First-principles data

Q: What does DFT-r2SCAN give for Bi₂₅GaO₃₉ in P1?
A: The stiffness coefficient c45 is -10.4 GPa, the stiffness coefficient c46 is 0.1 GPa and the stiffness coefficient c56 is -1.1 GPa.

Task: estimate the DFT-r2SCAN result for Ca₃Pd₆Al₂ in Im3̄m.
Answer: stiffness coefficient c11 125 GPa, stiffness coefficient c12 67.3 GPa and stiffness coefficient c44 50.4 GPa

Task: estimate the DFT-r2SCAN result for Sc₃Zr₃FeTe₂ in P6̄2m.
Answer: magnetization M 0.0 Bohr magnetons per atom

Task: estimate the DFT-r2SCAN result for La₂Pd₃Sn₅ in Ibam.
Answer: electron occupation of the 5d subshell per lanthanum atom 2.2, E_F-referenced center of mass of the occupied La 5d partial DOS -2.43 eV, electron occupation of the 4f subshell per lanthanum atom 0.2, E_F-referenced center of mass of the occupied La 4f partial DOS -1.65 eV, electron occupation of the 4d subshell per palladium atom 9.3 and E_F-referenced center of mass of the occupied Pd 4d partial DOS -3.66 eV

Task: estimate the DFT-r2SCAN result for Mg₂HfTi in R3m.
Answer: Hf 5d contribution to N(E_F) in states per eV per Hf atom 0.56 and Ti 3d contribution to N(E_F) in states per eV per Ti atom 0.83

Q: What does r2SCAN+U give for KBaCrO₄ in Pnma?
A: The spontaneous magnetization is 0.10 T.

Q: What does r2SCAN+rVV10 give for BaCa₂MnSe₄ in Cmcm?
A: The electron effective mass along the a axis is 0.48 m_0, the m_e*[010] is 0.79 m_0 and the electron effective mass along [001] is 1.1 m_0.

Q: What does DFT-r2SCAN give for Nb₂CSb MAX phase (remark: metallic, and in good metals electrons carry most of the heat)?
A: The electronic thermal conductivity from the Wiedemann–Franz law at room temperature is 19 W/(m K), the K/μ is 2.12, the longitudinal wave velocity is 5.92 km s⁻¹, the sound velocity v_T (shear mode) is 3.19 km s⁻¹, the average sound speed v_avg is 3.56 km s⁻¹, the θ_D is 421 K and the κ_L,min is 1.1 W/(m K).